Calculated properties

RaSiO3 [Pm-3m, #221] by HSE06 → computed smallest direct band-gap energy E_g,dir 1.83 eV